First-principles data

With LAK on r2SCAN geometries, we obtain for an O atom (bonded to 1 In, 1 Ga and 2 Zn; 3.23 Å from the defect) at an O vacancy holding one H (charge -1; as H on metal; the missing O was bonded to 1 In, 1 Ga and 1 Zn; nearest metals In at 1.5 Å, Ga at 1.6 Å, Ga at 2.6 Å, Ga at 3.5 Å and Ga at 3.6 Å) in non-crystalline InGaZnO$_4$ (remark: such values missed their lab check; a learned potential made the glass; the structure isn't a minimum in HSE06; metals trap two of the electrons, and in HSE06 such forms are almost never as stable as charge +1) a ¹⁷O quadrupole coupling C_Q (eQV_zz/h) of -2.33 MHz.